formula; symmetry; case; functional; remark; result
bare Mo(110) slab; -; inhibitor layer of HCOOH (bound by HCOOH → CHO2* + ½ H2), supercell area 1.54 nm², surface density 0.7 molecules per nm²; r2SCAN+rVV10; -; work function 4.63 eV
Ir; Fm-3m; free-standing 0.45 nm diameter [110] nanowire, 3 atoms per repeat; RPBE on rescaled r2SCAN geometries; "this method missed its lab check on elements' work functions; the relaxation wasn't fully converged"; work function 4.93 eV
copper; Fm-3m, cubic; free-standing 1.24 nm thick (111) film, slab of 6 atomic layers, ordered F adlayer (9 atoms/nm²) on the top surface; PBEsol on rescaled r2SCAN geometries; this method missed its lab check on elements' work functions; work function (mean of the top and bottom faces) 5.69 eV
ruthenium; P63/mmc, hexagonal; free-standing 0.8 nm diameter [2-1-10] nanowire, 10-atom repeat unit; DFT (r2SCAN); "this method missed its lab check on elements' work functions; magnetic here, unlike the bulk, perhaps spuriously"; work function 4.63 eV
rhodium aluminide; Pm-3m, cubic; free-standing 1.05 nm thick (110) film, slab of 5 atomic layers, ordered O adlayer (8 atoms/nm²) on the top surface; DFT (r2SCAN); this method missed its lab check on elements' work functions; work function (mean of the top and bottom faces) 5.42 eV
molybdenum disilicide; I4/mmm, tetragonal; free-standing 1.81 nm thick (110) film, slab of 8 atomic layers, ordered F adlayer (5.6 atoms/nm²) on the top surface; DFT (r2SCAN); this method missed its lab check on elements' work functions; work function (mean of the top and bottom faces) 4.83 eV
an adlayer of NH2 on Si-terminated C49-TiSi2(021) (axes a < c < b); -; 1.36 nm² cell; rev-vdW-DF2; the surface itself rearranges; "work function (14.7 per nm²) 2.27 eV; mean Bader charge per adsorbate (14.7 per nm²) -0.77 e"
Al; Fm-3m; free-standing 1.51 nm diameter [100] nanowire, 45 atoms per repeat; PBEsol on rescaled r2SCAN geometries; this method missed its lab check on elements' work functions; work function 4.18 eV
an adlayer of SiH on Co(0001); -; 0.85 nm² cell; rev-vdW-DF2; lies above a mixture of thinner and denser layers in rev-vdW-DF2; "work function (4.7 per nm²) 4.57 eV; mean Bader charge per adsorbate (4.7 per nm²) 0.36 e; work function (7.1 per nm²) 4.39 eV; mean Bader charge per adsorbate (7.1 per nm²) 0.35 e; work function (10.6 per nm²) 4.31 eV; mean Bader charge per adsorbate (10.6 per nm²) 0.30 e"